Computed values

PBEsol predicts that TiZn2 (space group P-3m1) (on the lattice of ScZn2) has a ρλ along the c-axis of 23.86 10⁻¹⁶ Ω m².

r2SCAN gives Ti3WZn2 (space group P4/mmm) (cell parameters taken from Ti3WAl2) a ρλ along the c-axis of 30.95 10⁻¹⁶ Ω m².

r2SCAN gives GaAl2N2As (space group I-4m2) a ρλ along the c-axis of 389.5 10⁻¹⁶ Ω m².

PBEsol predicts that Ti4WRu (space group P4/mmm) has a ρλ along the c-axis of 13.01 10⁻¹⁶ Ω m².

r2SCAN gives LaPt2Cd2 (space group I4/mmm) a ρλ along the c-axis of 12.60 10⁻¹⁶ Ω m².

PBEsol predicts that IrCuPt4 (space group I422) has a ρλ along the c-axis of 7.449 10⁻¹⁶ Ω m².

r2SCAN gives BaAgGe3 (space group I4mm) a ρλ along the c-axis of 92.40 10⁻¹⁶ Ω m².

r2SCAN gives Y2ScCu3 (space group P4/mmm) a ρλ along the c-axis of 13.31 10⁻¹⁶ Ω m².